Formula	Space group	Method	Result
In2Au2Ca	P21/m, no. 11	DFT-r2SCAN	Re(ε) at 633 nm -11; imaginary relative permittivity (2nk) at 633 nm 24
YCuTeS	R-3m	DFT-r2SCAN	V/N 24 Å3/atom
Gd2FeCoSi2	P-4m2	DFT-r2SCAN	magnetic polarization J 1.54 T; spin polarization at the Fermi level 22 %
Ta5Sr3O15	P4/mbm, no. 127	DFT-r2SCAN	ρλ along the worst axis 134 ×10⁻¹⁶ Ω m²